SnPbCa<sub>2</sub>Si<sub>2</sub>O<sub>10</sub> (P2<sub>1</sub>)
functional: r2SCAN
mass per unit volume: 4.83 g cm⁻³
decomposition energy (negative if stable): 75 meV per atom
crystal binding energy relative to isolated atoms: 5.50 eV per atom

SnAg<sub>2</sub>TeSe<sub>2</sub> (Cmc2<sub>1</sub>)
functional: HSE06
computed direct gap E<sub>g</sub>^dir: 0.75 eV

Be<sub>8</sub>BCl<sub>3</sub>F<sub>16</sub> (Imm2)
functional: r2SCAN
formation energy per atom: -3.1 eV per atom

W<sub>3</sub>TaB<sub>4</sub> (Pm)
functional: PBEsol
magnetic moment: 0.0 μB per atom

Bi<sub>11</sub>TlPd<sub>6</sub> (Cm)
functional: r2SCAN
formation energy per atom: -0.2 eV per atom

ScBeZnMgNaSe<sub>5</sub> (Pm)
functional: r2SCAN
mass per unit volume: 4.31 g cm⁻³
crystal binding energy relative to isolated atoms: 3.81 eV per atom

VAlBeO<sub>4</sub> (P4<sub>1</sub>22)
functional: r2SCAN
modulus of rigidity (G): 146 GPa
elastic modulus: 359 GPa

Sn<sub>3</sub>Au<sub>2</sub>IrNa<sub>3</sub> (P-62m), (11-21) surface plane
functional: r2SCAN
γ<sub>surf</sub>: 0.7 J/m²

V<sub>2</sub>Sc<sub>2</sub>O<sub>7</sub> (Fd-3m)
functional: r2SCAN+U
bulk modulus B<sub>0</sub>: 223 GPa

ε1-Cu3Ge (Pmmn)
functional: HSE06
mass per unit volume: 8.57 g cm⁻³

HfGe2 (Cmcm), (131) surface
functional: r2SCAN
E<sub>vac</sub> − E<sub>F</sub>: 4.4 eV

LiNbO3-type magnesium metastannate
functional: r2SCAN
bulk modulus B<sub>0</sub>: 176 GPa